First-principles data

[r²SCAN] ScHfSi2 (#38): resistivity times mean free path = 19.2 10⁻¹⁶ Ω m², resistivity times mean free path, along the best axis = 11.3 10⁻¹⁶ Ω m², resistivity times mean free path, along the worst axis = 30.4 10⁻¹⁶ Ω m², spin polarisation of the current, negative for the minority spin = 0.00 %
[r²SCAN] HfCuSi2 (#129): resistivity times mean free path = 15.3 10⁻¹⁶ Ω m², resistivity times mean free path, along the best axis = 13.4 10⁻¹⁶ Ω m², resistivity times mean free path, along the worst axis = 21.2 10⁻¹⁶ Ω m², spin polarisation of the current, negative for the minority spin = 0.00 %